[PET-OMAD-S (machine-learned potential)] LuRuZn4 (F-43m): heat of formation = -0.29 eV per atom
[revTPSS] Ru2MoNb3 (P4/mmm, No. 123), -2% biaxial strain parallel to (001): calculated bandgap energy = 0.00 eV
[r2SCAN+D3(BJ)] Ga3SbSe2Te4 (Pm, No. 6): D_calc = 5.880 g cm⁻³, average nearest-neighbor distance = 2.611 Å, lattice parameter a = 7.026 Å, unit-cell parameter b = 4.007 Å, c = 10.50 Å, lattice angle β of the conventional cell = 107.3 deg
[LAK] NiPtCuAl3 (Pmm2): density of states within about 0.2 eV of the Fermi energy = 0.413 states/eV per atom
[GGA-PBEsol] Al3PtCoPdHf3 (P-6, No. 174): volume per atom = 16.4 Å³ per atom
[r2SCAN+D3(BJ)] AgCuC8P6 (Cm, No. 8): heat of formation = 0.89 eV per atom
[GGA-PBEsol] PbSr3S4 (P4/mmm, No. 123), lattice parameters set to Sr3CaS4 values: bulk modulus B = 62 GPa
[LDA] KGeO (I4/mmm, No. 139): calculated bandgap energy = 0.00 eV